With r²SCAN, we obtain for TiNi in Cc (remark: the magnetic order is undecided) a net spin moment of 0.00 μB/atom.